| Formula | Space group | Method | Remark | Paramagnetic DMFT electronic thermal conductivity at 600 K [W m⁻¹ K⁻¹] |
|---|---|---|---|---|
| hexagonal CoHfGe | #189 | r²SCAN+DMFT at 600 K with a fixed double counting | with mostly assumed scattering | 11.2 |
| orthorhombic RuCo | #51 | r²SCAN+DMFT at 600 K with a fixed double counting | with mostly assumed scattering | 65.9 |